Calculated properties

| Crystal | Symmetry | Method | Enthalpy of formation [eV per atom] |
|---|---|---|---|
| KY(TeO3)2 | Pnma | PBE+D3 | -1.9 |
| La₅Ge₃ | P6₃/mcm | GGA-PBE | -0.7 |
| calciotantite (CaTa₄O₁₁) | - | GGA-PBEsol | -3.0 |
| orthorhombic OsB₂ | Pmmn | r2SCAN+D4 | -0.2 |